{"formula": "InGaS2", "sg": "P-6m2", "case": "+0.75% biaxial strain in the (0001) plane", "xc": "PBE+D3(BJ)", "average volume per atom [Å³ per atom]": 24}
{"formula": "Mo3ReS8", "sg": "P-6m2", "case": "+2% biaxial strain in the (0001) plane", "xc": "PBE+D3(BJ)", "average volume per atom [Å³ per atom]": 18}
{"formula": "La2TaAsO8", "sg": "#8", "case": "-2% (001) biaxial strain", "xc": "PBE", "average volume per atom [Å³ per atom]": 13}
{"formula": "InGaAlSb3", "sg": "#156", "xc": "LAK", "average volume per atom [Å³ per atom]": 33}
{"formula": "ordered Mg0.5Cd0.5S", "sg": "#166", "xc": "PBEsol", "average volume per atom [Å³ per atom]": 19}
{"formula": "ordered Mg0.5Hg0.5Se", "sg": "#160", "xc": "MACE-MPA-0 (machine-learned potential)", "average volume per atom [Å³ per atom]": 29}
{"formula": "AlMoCo6", "sg": "#187", "xc": "PBE", "average volume per atom [Å³ per atom]": 11}
{"formula": "Si4GeC3", "sg": "P-43m", "case": "+1% biaxial strain in the (001) plane", "xc": "PBEsol", "average volume per atom [Å³ per atom]": 13}